First-principles data

crystal, case, theory, remark, "E(+2/+1) − E_V, with E_V of GaAs [eV]"
O vacancy near the Al₂O₃/As-terminated GaAs(001) interface, "depth 4.0 Å into a-Al₂O₃ above interface 1, the upper GaAs(001) face with As termination, bonded to 3 Al", TASK, one site in one model; a metastable level in HSE06; not converged with the cell's size; a lower structure may be missing; the same calculation in HSE06 missed its lab check, 0.46